| Crystal | Case | Method | Remark | ⁶⁷Zn quadrupole coupling constant (C_Q) [MHz] | Asymmetry parameter of the nuclear quadrupole interaction |
|---|---|---|---|---|---|
| InGaZnO4 in a low-density amorphous state at 4.75 g/cm³ | Zn atom (bonded to 4 O; 3.38 Å from the defect) at two interstitial H from a split H2 (charge 0; as one H on metal and a hydroxyl; the metals nearest to either H are In at 1.7 Å, Zn at 2.4 Å, Zn at 2.4 Å, In at 2.8 Å and Zn at 3.4 Å) | DFT (r2SCAN) | such values missed their lab check; a learned potential made the glass; the structure isn't a minimum in HSE06 | 27.7 | 0.65 |